DFT results

## polar orthorhombic (Pca21) Hf0.5Zr0.5O2 with La on 12.5% of the cation sites and compensating vacancies on 3.12% of the O sites, clamped to the polar phase's (001) plane at -2% biaxial strain, in its own lowest orientation, one quasi-random Hf14Zr14La4O62 cell
r2SCAN+rVV10 results
effective coordination number (ECN) of O: 3.2
average bond distance of O to its bonded neighbors: 2.138 Å

## ZnO in the NaCl (B1) structure containing 4.17% lithium and 4.17% scandium on the metal sites, 0 GPa, Zn44Li2Sc2O48 quasirandom supercell, single configuration
r2SCAN+rVV10 results
effective coordination number (ECN) of O: 5.9
average bond distance of O to its bonded neighbors: 2.127 Å

## polar Pca2₁ phase of ZrO2 with 3.12 cat.% Al and 3.12 cat.% V, 0 GPa, Zr30AlVO64 quasirandom supercell, single configuration
r2SCAN+rVV10 results
effective coordination number (ECN) of O: 3.2
average bond distance of O to its bonded neighbors: 2.113 Å

## polar orthorhombic (Pca21) Hf0.25Zr0.75O2 with Si on 3.12% of the cation sites, stress-free, one quasi-random Zr24Hf7SiO64 cell
r2SCAN+rVV10 results
effective coordination number (ECN) of O: 3.3
average bond distance of O to its bonded neighbors: 2.116 Å

## P21/c-phase ZrO2 with 6.25% of cation sites La, 6.25% of cation sites Sc and 3.12% of O sites vacant to compensate charge, 0 GPa, Zr28La2Sc2O62 quasirandom supercell, single configuration
r2SCAN+rVV10 results
effective coordination number (ECN) of O: 3.3
average bond distance of O to its bonded neighbors: 2.144 Å